Calculated properties

1. aqueous cleavage of the Si-O bond of Si(OH)F2-OH by F⁻ with NH4⁺, 3 additional explicit water molecules, 1 M preassociated etchant, associative pathway: LC-ωPBE-D3(BJ)/SMD//B3LYP-D4 (remark: this method missed its lab check) Gibbs free energy barrier at 25 °C (largest rise from the reactants or any preceding minimum) 53.5 kJ/mol, log₁₀(k_TST/s⁻¹) per bond (25 °C, [preassociated etchant] = 1 M) 3.4
2. cleavage of the Si–O bond by H3PO4 in water for the Si(OH)2F-OSi(OH)3 cluster model of SiO2, 4 additional explicit water molecules, 1 M etchant, associative pathway, not the lowest path found: r2SCAN-D4/SMD//B3LYP-D4 (remark: this method missed its lab check) Gibbs free energy barrier at 25 °C (largest rise from the reactants or any preceding minimum) 54.9 kJ/mol
3. Ge-Ge bond of the germanium cluster model GeH2(OH)-GeH3 undergoing oxidation by H2O2 plus NH3 in aqueous solution, 3 extra explicit H2O, preassociated etchant at 1 mol/L, concerted oxidation: ωB97M-V/SMD//B3LYP-D4 (remark: this method missed its lab check; ωB97M-V's barriers for Ge and SiGe are far above those from measured etch rates) Gibbs free energy barrier at 25 °C (largest rise from the reactants or any preceding minimum) 114.0 kJ/mol, log₁₀(k_TST/s⁻¹) per bond (25 °C, [preassociated etchant] = 1 M) -7.2
4. H3PO4-induced Si–N bond scission at the SiF2-NH unit of the silicon nitride model ring SiF2NH(SiH2NH)3 in water, 1 M etchant, 3 more waters treated explicitly, associative channel: LC-ωPBE-D3(BJ)/SMD//B3LYP-D4 (remark: this method missed its lab check; ωB97M-V's Si-N barriers are far below those from measured etch rates) Gibbs free energy barrier at 25 °C (largest rise from the reactants or any preceding minimum) 45.7 kJ/mol, log10(k_Eyring/s⁻¹) per bond at 25 °C with 1 mol/L etchant 4.8
5. the aqueous cleavage of the Si-H bond of SiH(NH2)2-H (a cluster model of hydrogen-rich nitride or polysilazane) by F⁻, 3 further explicit waters, etchant at 1 mol/L, associative path: r2SCAN-D4/SMD//B3LYP-D4 (remark: this method missed its lab check) Gibbs free energy barrier at 25 °C (largest rise from the reactants or any preceding minimum) 70.2 kJ/mol, log10(k_Eyring/s⁻¹) per bond at 25 °C with 1 mol/L etchant 0.5
6. the aqueous oxidation of the Ge-Si bond of GeH2(SiH3)-SiH3 (a cluster model of SiGe) by H2O2, 6 further explicit waters, etchant at 1 mol/L, an alternative to the lowest path found, one-step oxidation: ωB97M-V/SMD//B3LYP-D4 (remark: this method missed its lab check; ωB97M-V's barriers for Ge and SiGe are far above those from measured etch rates) Gibbs free energy barrier at 25 °C (largest rise from the reactants or any preceding minimum) 128.4 kJ/mol
7. Si–C bond cleavage in the SiC or SiCO cluster model Si(OH)F2-CH2SiH3 by H3PO4 in aqueous solution, 1 M etchant, 3 more waters treated explicitly, associative channel: ωB97M-V/SMD//B3LYP-D4 (remark: this method missed its lab check) Gibbs free energy barrier at 25 °C (largest rise from the reactants or any preceding minimum) 164.0 kJ/mol, log10(k_Eyring/s⁻¹) per bond at 25 °C with 1 mol/L etchant -15.9, common logarithm of the per-bond second-order rate constant k_2 in L mol⁻¹ s⁻¹ (Eyring theory, 25 °C, infinite dilution) -15.9
8. HO2⁻-mediated Ge–Ge bond oxidation of the Ge model cluster GeH2(GeH3)–GeH3 in water, no supplementary explicit waters, 1 mol·L⁻¹ etchant, one-step oxidation pathway: PBE0-D3(BJ)/SMD//B3LYP-D4 (remark: this method missed its lab check; with so few waters the barrier may be far off; ωB97M-V's barriers for Ge and SiGe are far above those from measured etch rates) Gibbs free energy barrier at 25 °C (largest rise from the reactants or any preceding minimum) 73.4 kJ/mol, log10(k_Eyring/s⁻¹) per bond at 25 °C with 1 mol/L etchant -0.1